r²SCAN run on silicon-I, (110)-oriented surface, outermost layer Si, subsurface Si finished: surface energy γ = 1.7 J m-2; vs measured: surface energy 1.81 J/m² (single crystal, (110) face, double cantilever beam)
r²SCAN run on orthorhombic Zr3InC in Cmcm, (011)-oriented surface, outermost layer Zr, subsurface Zr and Zr finished: surface energy γ = 1.7 J m-2
r²SCAN run on NbCoP in Pnma, (210) surface, ending in P over Nb finished: surface energy γ = 2.0 J m-2
r²SCAN run on Ba3Y2O6 in I4/mmm, (001) surface, ending in O over Ba finished: surface energy γ = 0.7 J m-2